{"compound": "RbPtF6", "space_group": "R-3m", "method": "r²SCAN+D3(BJ)+SOC", "remark": "doubtful: the average over energy may be far from the value at the Fermi level itself, and can even change the other way", "density of states within about 0.2 eV of the Fermi energy [states/eV per atom]": 0.701}
{"compound": "Mg2Y2LuIn", "space_group": "P-3m1, #164", "system": "+1.5% equibiaxial strain in (0001), other strain components zero", "method": "DFT-r2SCAN", "density of states within about 0.2 eV of the Fermi energy [states/eV per atom]": 0.731, "total energy per atom referenced to zero strain [meV atom⁻¹]": 5.261, "avg. in-plane stress (+ = tension) [GPa]": 2.036}
{"compound": "Pb4GeSn3", "space_group": "P-43m, #215", "method": "DFT-r2SCAN", "density of states within about 0.2 eV of the Fermi energy [states/eV per atom]": 0.147}
{"compound": "Ag2Cu3Al2", "space_group": "C2/m, #12", "method": "r²SCAN-L", "density of states within about 0.2 eV of the Fermi energy [states/eV per atom]": 0.258}
{"compound": "SrPdZnGa", "space_group": "R3m, #160", "method": "TM", "density of states within about 0.2 eV of the Fermi energy [states/eV per atom]": 0.494, "average v_F [10⁵ m/s]": 5.109}
{"compound": "MgCdCu", "space_group": "P4/nmm, #129", "system": "constrained to the MgAgCu lattice", "method": "SCAN+rVV10", "density of states within about 0.2 eV of the Fermi energy [states/eV per atom]": 0.215}
{"compound": "YZrAg2", "space_group": "Amm2, #38", "method": "DFT-HSE06", "density of states within about 0.2 eV of the Fermi energy [states/eV per atom]": 0.980, "average v_F [10⁵ m/s]": 2.330}
{"compound": "ZrIn2Si", "space_group": "I4/mmm, #139", "method": "TPSS", "density of states within about 0.2 eV of the Fermi energy [states/eV per atom]": 0.526, "average v_F [10⁵ m/s]": 5.338}
{"compound": "Co5As", "space_group": "Cmmm, #65", "method": "DFT-PBEsol", "density of states within about 0.2 eV of the Fermi energy [states/eV per atom]": 1.013, "electron spin polarization in an energy window around E_F [%]": -36.88, "G_VRH [GPa]": 91.61, "polycrystalline Young's modulus (Hill) [GPa]": 241.0, "maximum local spin moment [μ_B]": 1.448, "Poisson's ratio from the Hill-averaged bulk and shear moduli": 0.316}
{"compound": "Si7C", "space_group": "P-4m2, #115", "system": "under an applied pressure of 10 GPa", "method": "DFT-r2SCAN", "density of states within about 0.2 eV of the Fermi energy [states/eV per atom]": 0.038}
{"compound": "In3Ni2", "space_group": "Immm, #71", "method": "BEEF-vdW", "density of states within about 0.2 eV of the Fermi energy [states/eV per atom]": 0.389}
{"compound": "ZrIrCuZn", "space_group": "I-4m2, #119", "method": "DFT-r2SCAN", "density of states within about 0.2 eV of the Fermi energy [states/eV per atom]": 0.509, "average v_F [10⁵ m/s]": 3.381, "orientationally averaged unscreened plasma frequency [eV]": 3.211, "basal-plane Drude plasma energy ħω_p [eV]": 3.348, "bare c-axis plasma frequency ω_p,c [eV]": 2.920, "(ρλ)_avg over directions [10⁻¹⁶ Ω m²]": 18.61}